Calculated properties

ordered Pb2MgGeSe0.5S3.5 (space group Fmm2) | LMBJ (remark: doubtful) | hole conductivity effective mass (directional harmonic mean) 0.187 m_e
Cd2Rb2OSe2(010) surface (space group C2/m), 4.3 Å thin film | HSE06 | theoretical E_g (direct) 2.220 eV
In5Ga3Se5S3 (space group P3m1), Sb substituting for S (site 1 of 3), 1 in 9 | r2SCAN+D3(BJ) | total spin magnetic moment of the cell 1 μ_B | largest single-site spin moment (m_max) 0.238 μ_B
Ga2V8C3N3 (space group P-3m1) | PET-MAD-S 1.6 (machine-learned potential) | elastic stiffness coefficient c44 146.3 GPa | Poisson's ratio from the Hill-averaged bulk and shear moduli 0.232
Nb3As2P(010) surface (space group Imm2), 5.1 Å thin film | PBEsol | density of states within about 0.2 eV of the Fermi energy 0.870 states/eV per atom
ordered Y2ZnSn0.5Si0.5N4 (space group Cm) | HSE06 | theoretical band gap 1.78 eV
ordered Mg0.5Zn1.5Rh (space group P21/m) | SevenNet-0 (machine-learned potential) | modulus of rigidity (Hill average) 25.00 GPa | modulus of elasticity (Hill average) 70.11 GPa | Poisson's ratio from the Hill-averaged bulk and shear moduli 0.403 | polycrystalline longitudinal sound velocity 4.363 km/s | aggregate shear-wave velocity V_S 1.762 km/s | Debye temperature (elastic) 242.8 K
IrV7 (space group I4/mmm), neutral Vac_Ir defect, 32 atoms/cell | r2SCAN+rVV10+SOC | density of states within about 0.4 eV of the Fermi energy 1.104 states/eV per atom
CoRu2Sc3(110) surface (space group P4/mmm), 8.9 Å thin film | r2SCAN | work function 4.03 eV
ordered CaSe0.8Te0.2 (space group I4/m) | HSE06 | theoretical band gap 2.82 eV
Pt4VS3Se7 (space group Cm), isolated sheet, 1 monolayer | HSE06+D3(BJ) (remark: doubtful: this k-mesh is coarse for a metal) | CBM depth below vacuum 4.67 eV
Re2CoO8 (space group P-3m1), isolated sheet, 1 monolayer | r2SCAN+rVV10 | mean nearest-neighbour distance 1.758 Å | geometric thickness (center to center of the outermost atoms) 6.886 Å | lattice constant a 5.691 Å
Ba3InSe4Br (space group Fmmm), S substituting for Br, 1 in 4 | BEEF-vdW (remark: doubtful: it includes the strain energy of another functional's geometry) | ΔE_sub 2.22 eV
ordered Ta1.5Nb1.5WC2 (space group P3m1), P_C defect (next to 3 Nb and 3 W), 1/16 substitution | HSE06 | ΔE_sub 1.94 eV
KNaSmNbO5 (space group P4/nmm), (100) surface, 5.6 Å film | HSE06 | ionization potential 5.90 eV
AgRhMg6 (space group C2/m), Au_Mg defect (13-fold site), 1/24 substitution | PBEsol | ΔE_sub -0.38 eV
InScAl2O6 (space group Cm) | LDA | electron effective mass 0.43 m_e
SnCuNiPd (space group I-4m2), Ga_Sn defect, 1/8 substitution | HSE06 | density of states within about 0.4 eV of the Fermi energy 0.298 states/eV per atom
Cu5Mg(100) surface (space group C2/m), 7.8 Å thin film | HSE06 | theoretical band gap 0.00 eV
Ta2NbMo5 (space group I4/mmm), (100) surface, 11.2 Å film | r2SCAN+SOC | density of states within about 0.2 eV of the Fermi energy 0.708 states/eV per atom
TlCO2H(001) surface (space group Pnna), 8.7 Å thin film | HSE06 | ionization potential 6.99 eV
MnCaCl6, isolated sheet | WC | ionization potential 7.64 eV
AlFe2LaO6(100) surface (space group Imm2), 11.1 Å thin film | PBEsol | net magnetic moment μ 0.62 Bohr magnetons per atom
CaNi4AsP2 (space group P4/mmm), neutral P-on-As antisite, 32-atom cell, from the pure elements | LDA (remark: doubtful: it includes the strain energy of another functional's geometry) | energy of formation -0.90 eV
V2CS(11-20) surface (space group R-3m), 6.1 Å thin film | PBEsol | net magnetic moment μ 0.23 Bohr magnetons per atom
Zn2MoTiZr2 (space group Cmmm) | SevenNet-0 (machine-learned potential) | ΔE_f -0.27 eV atom⁻¹
CaKSbI6 (space group P312) | MACE-MPA-0+D3(BJ) (machine-learned potential) | mean atomic volume 44.1 Å³/atom
Zr2La2GeO9 (space group C2/m) | r2SCAN50 | theoretical width of the largest electronic gap close to E_F 8.816 eV | theoretical HOMO-LUMO energy gap ΔE_HL 8.816 eV
TiBaS4(001) surface (space group C2/c), 5.6 Å thin film | HSE06 | ionization potential 5.72 eV
AlGa6N7 (space group R3m) | mBEEF (remark: doubtful: it includes the strain energy of another functional's geometry) | ΔE_f -0.74 eV atom⁻¹
GaFe5 (space group Cmmm) | r2SCAN | density of states within about 0.2 eV of the Fermi energy 0.532 states/eV per atom | spin polarization near E_F -36.02 % | largest single-site spin moment (m_max) 2.806 μ_B
TiHfSi(010) surface (space group Pnma), 9.1 Å thin film | r2SCAN+SOC | theoretical band gap 0.00 eV